Simulation summary

Formula, Case, Functional, Remark, Energy of mixing from TaS2 and PtS2 as such sheets [meV/atom]
Ta3PtS8, sheet, DFT (PBEsol), doubtful: it includes the strain energy of another functional's geometry, 103.8